non-crystalline In–Ga–Zn oxide with [In]:[Ga]:[Zn] = 4:1:1, H atom (neighbours Ga at 1.79 Å (which has 4 O), In at 1.84 Å (5 O); nearest O at 2.47 and 2.49 Å) at an O vacancy with one H 4.2 Å away (charge 0; as H on metal; the missing O was bonded to 1 In and 2 Ga; the metals nearest to the vacant site are In at 1.9 Å, Zn at 2.0 Å, In at 2.4 Å, In at 2.5 Å and Ga at 3.4 Å) by HSE06 on r²SCAN geometries (remark: not checked against measurements; a learned potential made the glass; the structure isn't a minimum in HSE06; this form is never the stable one in HSE06) => ¹H isotropic hyperfine coupling constant 8.0 MHz, ¹H hyperfine interaction along the principal axis of weakest coupling 7.2 MHz, ¹H hyperfine interaction along the principal axis of second-strongest coupling 7.4 MHz, ¹H hyperfine coupling tensor principal component (largest in magnitude) 9.3 MHz